DFT results

Crystal & System & Functional & Remark & Solute segregation energy E$_{segr}$ from the film's mid-thickness (negative for favourable segregation) [eV per Al] \\
\hline
a free-standing (010) film of 6 cation layers cut from polar orthorhombic (Pca21) HfO2 & polar axis c, 2×1 cell, bare, doped with 1 Al for Hf and 1 interstitial H per 53 Å² cell, dopants in the outermost cation layer at the face with the higher vacuum level before doping & one-shot HSE06 on r²SCAN+rVV10 orbitals and geometries & the same calculation in r2SCAN+rVV10 missed its lab check & -1.524 \\